First-principles data

Mo(C2H4)F5* dissociation into MoF5* and C2H4* on Mo(110) by harmonic transition-state theory on rev-vdW-DF2 (remark: this method missed its lab check on barriers) -> log10 of the forward rate constant in s⁻¹ (200 °C) 12.0, log10 of the forward rate constant in s⁻¹ (300 °C) 12.2, log10 of the forward rate constant in s⁻¹ (400 °C) 12.3, log10 of the backward rate constant in s⁻¹ (300 °C, per site at unit coverages) -0.1
reaction CH3C(CH2)CHC(CH3)CH2O* → dmpd* + O* on Ru(0001), dmpd: 2,4-dimethylpentadienyl by harmonic transition-state theory on r²SCAN+rVV10//rev-vdW-DF2 (remark: the same calculation in rev-vdW-DF2 missed its lab check on barriers) -> log10 of the forward rate constant in s⁻¹ (200 °C) 5.3, log10 of the forward rate constant in s⁻¹ (300 °C) 6.8, log10 of the forward rate constant in s⁻¹ (400 °C) 7.9, log10 of the backward rate constant in s⁻¹ (300 °C, per site at unit coverages) -5.5
CH2OH(ads) → HCHO(ads) + H(ads) on the Rh(111) surface by harmonic transition-state theory on optB88-vdW//rev-vdW-DF2 (remark: the same calculation in rev-vdW-DF2 missed its lab check on barriers) -> log10 of the forward rate constant in s⁻¹ (200 °C) 7.0, log10 of the forward rate constant in s⁻¹ (300 °C) 8.1, log10 of the forward rate constant in s⁻¹ (400 °C) 8.8, log10 of the backward rate constant in s⁻¹ (300 °C, per site at unit coverages) 5.7
the reaction CH2NH2* → CH2NH* + H* on Ni(111) by harmonic transition-state theory on RPBE//rev-vdW-DF2 -> log10 of the forward rate constant in s⁻¹ (200 °C) 2.6, log10 of the forward rate constant in s⁻¹ (300 °C) 4.5, log10 of the forward rate constant in s⁻¹ (400 °C) 5.9, log10 of the backward rate constant in s⁻¹ (300 °C, per site at unit coverages) 5.3
the reaction SiCl2N(CH3)2* → N(CH3)2* + SiCl2* on Ni-terminated δ-Ni2Si(100) (axes b < a < c) by harmonic transition-state theory on RPBE//rev-vdW-DF2 -> log10 of the forward rate constant in s⁻¹ (200 °C) 0.6, log10 of the forward rate constant in s⁻¹ (300 °C) 2.8, log10 of the forward rate constant in s⁻¹ (400 °C) 4.4, log10 of the backward rate constant in s⁻¹ (300 °C, per site at unit coverages) 7.0
CF2C(O)CHC(CF3)O(ads) → CF2C(O)CHC(CF2)O(ads) + F(ads) on the Cu(111) surface by harmonic transition-state theory on rev-vdW-DF2 (remark: this method missed its lab check on barriers) -> log10 of the forward rate constant in s⁻¹ (200 °C) 4.4, log10 of the forward rate constant in s⁻¹ (300 °C) 5.9, log10 of the forward rate constant in s⁻¹ (400 °C) 7.0, log10 of the backward rate constant in s⁻¹ (300 °C, per site at unit coverages) 8.0
surface reaction cyclo[C(CH2CH3)(SiH2)CHCHCHCH](ads) → EtCp(ads) + SiH2(ads) on NiSi2(111) with Si termination by harmonic transition-state theory on rev-vdW-DF2 (remark: this method missed its lab check on barriers) -> log10 of the forward rate constant in s⁻¹ (200 °C) 3.1, log10 of the forward rate constant in s⁻¹ (300 °C) 4.8, log10 of the forward rate constant in s⁻¹ (400 °C) 6.1, log10 of the backward rate constant in s⁻¹ (300 °C, per site at unit coverages) 2.2
reaction Ir(MeCp)(chd)* + O* → Ir(MeCp)* + cyclo[CH(O)CHCH2CH2CHCH]* on Ir(211), chd: 1,3-cyclohexadiene by harmonic transition-state theory on rev-vdW-DF2 (remark: this method missed its lab check on barriers; a much lower path may exist; only an estimate, as no saddle converged) -> log10 of the forward rate constant in s⁻¹ (200 °C, per site at unit coverages) -17.5, log10 of the forward rate constant in s⁻¹ (300 °C, per site at unit coverages) -12.1, log10 of the forward rate constant in s⁻¹ (400 °C, per site at unit coverages) -8.3, log10 of the backward rate constant in s⁻¹ (300 °C, per site at unit coverages) -10.9
the reaction Al(N(CH3)2)(Me-amd)* → Al(Me-amd)* + N(CH3)2* on Al/Ir-terminated IrAl(110), Me-amd: N,N'-dimethylacetamidinate by harmonic transition-state theory on optB88-vdW//rev-vdW-DF2 (remark: the same calculation in rev-vdW-DF2 missed its lab check on barriers) -> log10 of the forward rate constant in s⁻¹ (200 °C) 3.2, log10 of the forward rate constant in s⁻¹ (300 °C) 5.0, log10 of the forward rate constant in s⁻¹ (400 °C) 6.2, log10 of the backward rate constant in s⁻¹ (300 °C, per site at unit coverages) 8.9
CH3OH* → CH3O* + H* on Co/Si-terminated CoSi2(110) by harmonic transition-state theory on r²SCAN+rVV10//rev-vdW-DF2 (remark: the same calculation in rev-vdW-DF2 missed its lab check on barriers) -> log10 of the forward rate constant in s⁻¹ (200 °C) 9.2, log10 of the forward rate constant in s⁻¹ (300 °C) 9.8, log10 of the forward rate constant in s⁻¹ (400 °C) 10.2, log10 of the backward rate constant in s⁻¹ (300 °C, per site at unit coverages) -0.3, log10 of the reaction probability per collision from the gas (300 °C) -0.3
surface decomposition of SiI4* to SiI3* + I* on the Si termination of TiSi2(111) in the C54 phase by harmonic transition-state theory on optB88-vdW//rev-vdW-DF2 (remark: the same calculation in rev-vdW-DF2 missed its lab check on barriers; the saddle is mainly another motion than the bond's breaking) -> log10 of the forward rate constant in s⁻¹ (200 °C) 11.8, log10 of the forward rate constant in s⁻¹ (300 °C) 12.0, log10 of the forward rate constant in s⁻¹ (400 °C) 12.1, log10 of the backward rate constant in s⁻¹ (300 °C, per site at unit coverages) 0.8, log10 of the reaction probability per collision from the gas (300 °C) 0.0
reaction MoH2(Cp)* → MoH(Cp)* + H* on Si-terminated hexagonal MoSi2(10-11) by harmonic transition-state theory on optB88-vdW//rev-vdW-DF2 (remark: the same calculation in rev-vdW-DF2 missed its lab check on barriers) -> log10 of the forward rate constant in s⁻¹ (200 °C) 11.0, log10 of the forward rate constant in s⁻¹ (300 °C) 11.4, log10 of the forward rate constant in s⁻¹ (400 °C) 11.7, log10 of the backward rate constant in s⁻¹ (300 °C, per site at unit coverages) 9.2